First-principles data

We ran RPBE//rev-vdW-DF2 on cyclo[C(CCH)CCHCHCH] adsorbed on Al/Ir-terminated IrAl(110) (remark: the same calculation in rev-vdW-DF2 missed its lab check) and found that its formation energy (against CH4(g) and H2(g)) is 10.29 eV.

When a fully strained (unrelaxed in-plane) epitaxial Cu layer on Fe(100) is calculated with r²SCAN+rVV10, the biaxial misfit strain (positive if stretched) (against its own fcc (100)) is 13.4 % and the biaxial misfit strain (positive if stretched) (against bcc (100) at the same volume per atom) is 1.0 %.

We ran r²SCAN+rVV10 on a substrate-free Hf0.5Zr0.5O2 film 5 cation layers thick, cut parallel to the (-111) plane of the monoclinic P21/c crystal (44 Å² in-plane cell with alternate Hf and Zr layers, 2 O replaced by 2 × 2 F at each of the two surfaces) (remark: not checked against measurements; the k-mesh can miss a band edge) and found that its ionisation energy (face with the higher vacuum level) is 9.18 eV, its ionisation energy (face with the lower vacuum level) is 8.31 eV, its electron affinity (face with the higher vacuum level) is 4.84 eV, its electron affinity (face with the lower vacuum level) is 3.97 eV and its computed band gap (counting any surface states) is 4.34 eV.

We ran RPBE//r²SCAN+rVV10 on the reaction Zn (adatom) + Al (top layer) → Zn (top layer) + Al (adatom) (an adatom's exchange into the top layer) on clean (11-20) surface of AlN (slab model with a 1.07 nm² lateral cell) (remark: not checked against measurements) and found that its activation barrier is 2.69 eV and its reverse barrier (from an intermediate) is 0.38 eV.

When the ligand transfer F* + HI → I* + HF, which hands I to a top Hf atom (originally bonded to 5 F and 1 O) on amorphous HfO2 (6.7 F nm⁻²) (periodic surface cell, 1.19 nm² in area) is calculated with rev-vdW-DF2//r²SCAN+rVV10 (remark: r2SCAN+rVV10 missed its lab check on barriers; one patch of a glass that a learned potential made; the barrier may be largely the molecule's release from another site; the products lie above the transition state; the saddle covers only part of the step; the surface is metastable, as it has a lower form), the activation barrier (from the adsorbed state) is 0.65 eV, the transition-state energy (relative to the separated reactants) is 0.15 eV and the overall barrier (largest rise from any state to a later one, desorption included) is 0.82 eV.

When the loss of one O atom from adsorbed O3 to the Ir(111) surface, leaving O2* and O*, at an oxygen precoverage of 5.8 atoms per nm² (slab area 1.03 × 10⁻¹⁴ cm² per cell) is calculated with harmonic transition-state theory on optB88-vdW//rev-vdW-DF2 (remark: the same calculation in rev-vdW-DF2 missed its lab check on clean surfaces' barriers; an adsorbed state may be short-lived; it may split as it lands; no saddle was found on the path), the log10 of the forward rate constant in s⁻¹ (200 °C) is 13.0, the log10 of the forward rate constant in s⁻¹ (300 °C) is 13.1 and the log10 of the forward rate constant in s⁻¹ (400 °C) is 13.1.

We ran r²SCAN with half a core hole on an O atom (neighbours Zn at 1.95 Å (which has 4 O), Zn at 1.95 Å (4 O), In at 2.12 Å (5 O), Zn at 2.14 Å (5 O)) in amorphous In-Ga-Zn-O (In:Ga:Zn = 5:1:6) (no defects, quench #4, broadening = 1 eV, energy calibrated to expt. ZnO peak) (remark: such values missed their lab check; a learned potential made the glass) and found that its onset of the O K-edge absorption (where the cross-section reaches 0.25 Mb) is 531.47 eV, its centroid of the O K-edge absorption (over 528 to 548 eV) is 538.98 eV, its peak energy of the O K-edge absorption (1st of 2 peaks) is 534.4 eV and its peak energy of the O K-edge absorption (2nd of 2 peaks) is 543.6 eV.

When an In atom (bonded to 5 O; 3.18 Å from the defect) at an O vacancy holding one H (charge +1; as H on metal; the missing O was bonded to 2 Ga and 1 Zn; nearest metals Ga at 1.7 Å, Ga at 1.9 Å, Zn at 2.0 Å, In at 3.2 Å and Zn at 3.4 Å) in amorphous In-Ga-Zn-O (In:Ga:Zn = 1:1:2) is calculated with DFT (r2SCAN) (remark: not checked against measurements; a learned potential made the glass; without the cell's charged background, about 0.2 eV higher per unit of positive charge; with the core hole its sign may differ), the initial-state In 1s binding-energy shift (relative to its element's mean in the defect-free film) is 0.05 eV and the initial-state In 1s binding-energy shift (relative to the same atom without the defect) is 0.00 eV.

When the gas-phase reaction SiH3(iPr) → SiH3 + iPr is calculated with ωB97M-V//PBE0-D3(BJ), the bond dissociation enthalpy at 298 K is 342.9 kJ/mol, the Gibbs energy of reaction at 298 K and 1 bar is 290 kJ/mol, the Gibbs energy of reaction at 500 K and 1 bar is 255 kJ/mol and the Gibbs energy of reaction at 700 K and 1 bar is 220 kJ/mol.

We ran rev-vdW-DF2//r²SCAN+rVV10 on SiMe3(NHSiMe3) adsorbed on amorphous SiO2 with 4.1 OH per nm² (non-dissociative adsorption, θ = 0.69 nm⁻²) (remark: the same calculation in r2SCAN+rVV10 missed its lab check; one small patch, and a learned potential made the glass; the surface is metastable, as it has a lower form) and found that its adsorption energy (negative if bound) is -0.97 eV.

We ran RPBE on Cu self-diffusion along the Σ9 (111)/(-1-15)[1-10] asymmetric tilt grain boundary in fcc Cu (remark: the same calculation in r2SCAN missed its lab check) and found that its activation energy including any defect formation (along [1-10]) is 0.90 eV and its activation energy including any defect formation (along [11-2]) is 1.26 eV.

When the complex formed by aluminum on the silicon site and an interstitial oxygen atom in beta-Si3N4 [P63/m] (charge 0, spin 1/2, about C1 symmetry, nucleus: O with 1 N at 1.44 Å and 1 Al at 1.99 Å, part of the defect and with the most spin) is calculated with DD-PBE0 on HSE06 geometries, the isotropic ¹⁷O hyperfine coupling a is -42.1 MHz, the axial ¹⁷O hyperfine coupling b (A∥ = a + 2b) is -81.8 MHz, the quadrupole coupling eQVzz/h of ¹⁷O is 14.5 MHz and the net spin on the atom (in its Voronoi cell) is 0.469 electrons.

When an O atom (bonded to 1 In, 1 Ga and 2 Zn; 3.05 Å from the defect) at an O vacancy holding one H (charge +1; as H on metal; the missing O was bonded to 2 In and 2 Zn; nearest metals Zn at 2.0 Å, In at 2.2 Å, In at 2.2 Å, Zn at 2.5 Å and Zn at 3.5 Å) in amorphous In-Ga-Zn-O (In:Ga:Zn = 2:1:1) is calculated with HSE06 on r²SCAN geometries (remark: such values missed their lab check; a learned potential made the glass), the quadrupole coupling C_Q of ¹⁷O is -1.07 MHz.

When O vacancy in amorphous Ga–Zn–O with a cation ratio Ga:Zn of 1:2 (Fermi energy at EC, chemical potential set by ½O2) is calculated with DFT (r2SCAN) (remark: a learned potential made the glass; not checked against measurements), the standard deviation over samples of the lowest formation energy plus long-range migration barrier (charge +2) is 0.16 eV.

We ran B2GP-PLYP-D3(BJ)//ωB97X-D3(BJ) on the gas-phase ion-pair formation e⁻ + V(NMe2)4 → V(NMe2)3⁺ + NMe2⁻ + e⁻ (remark: not checked against measurements; spin-contaminated) and found that its thermochemical threshold energy at 0 K is 8.67 eV.

We ran PBE0-D3(BJ)//ωB97X-D3(BJ) on an intermediate in the gas-phase ligand-exchange reaction NbBr5 + Al(C2H5)3 → Nb(C2H5)Br4 + Al(C2H5)2Br (singlet state, after bond formation but before bond cleavage) (remark: not checked against measurements) and found that its enthalpy at 298 K relative to the separated reactants is -78.3 kJ/mol.

When a Si atom (bonded to H and 3 C) of intact adsorbed SiHMe3 on pristine NiAl(110) (1.08 nm⁻² coverage) is calculated with RPBE ΔSCF on r²SCAN+rVV10 geometries (remark: not checked against measurements), the core-level Si 2p3/2 binding-energy shift (relative to Si bonded to H and 3 C in gaseous SiHMe3, after adding the adsorbate-free surface's work function) is -1.12 eV.

When an isolated pair of neutral Mg and K atoms (lowest electronic state found) is calculated with scalar-relativistic r²SCAN, the energy of the next electron configuration found above the lowest (2 Å apart) is 0.33 eV, the energy of the next electron configuration found above the lowest (2.2 Å apart) is 0.21 eV, the energy of the next electron configuration found above the lowest (2.4 Å apart) is 0.07 eV, the energy of the next electron configuration found above the lowest (2.6 Å apart) is 0.08 eV, the energy of the next electron configuration found above the lowest (2.8 Å apart) is 0.24 eV and the energy of the next electron configuration found above the lowest (3 Å apart) is 0.38 eV.

When CH3CCHCCH2* → CH3CCH* + CH2C* on Al/Rh-terminated RhAl(110) is calculated with r²SCAN+rVV10//rev-vdW-DF2 (remark: not checked against measurements), the reaction energy (each species adsorbed separately) is 0.19 eV.

When the reaction Ta(NH)I* → Ta(NH)* + I* on N-terminated ε-TaN(10-11) is calculated with harmonic transition-state theory on rev-vdW-DF2 (remark: this method missed its lab check on barriers), the log10 of the forward rate constant in s⁻¹ (200 °C) is 9.9, the log10 of the forward rate constant in s⁻¹ (300 °C) is 10.4, the log10 of the forward rate constant in s⁻¹ (400 °C) is 10.7 and the log10 of the backward rate constant in s⁻¹ (300 °C, per site at unit coverages) is 10.5.

When the reaction Si-CH3 + HCl → Si-Cl + CH4 of one molecule with one Si-CH3 bond in hydrogenated amorphous silicon carbonitride (SiCN:H) with 39% H (modelled as Si36N22C28H54) (at one 1.87 Å bond picked as typical, with the attacked Si bonded to 1 H and 3 C, and the leaving C to 3 H and 1 Si at angles of 105°, 113° and 114° to the bond) is calculated with PBE0-D3(BJ) on r²SCAN+rVV10 geometries (remark: barely checked against measurements; the glass is a bond-switching model; probably about 0.2 eV too low, to judge by coupled cluster on molecules; the highest of 2 saddles; a higher saddle may lie on the way), the transition-state energy (relative to the free gas and the empty glass) is 1.08 eV and the activation barrier (from the molecule's lowest state beside the bond) is 1.70 eV.

When the gas-phase dissociative ionization e⁻ + ZrCl(OMe) → Zr(OMe) + Cl⁺ + 2 e⁻ is calculated with ωB97M-V//ωB97X-D3(BJ) (remark: not checked against measurements; a ground state's spin is unsure), the thermochemical threshold energy at 0 K is 18.07 eV.

We ran CCSD(T)//ωB97X-D3(BJ) on the dissociative attachment process e + SiHBr2I → I + SiHBr2⁻ in the gas phase (remark: not checked against measurements) and found that its thermochemical threshold energy at 0 K is 0.45 eV.

We ran HSE06 on r²SCAN+rVV10 geometries on Y/Nb co-substituted ZrO2 (monoclinic, P21/c) with cation fractions of 12.5% and 12.5%, respectively (fully relaxed, single Zr24Y4Nb4O64 SQS) (remark: not checked against measurements) and found that its computed band gap (counting any defect levels) is 4.39 eV.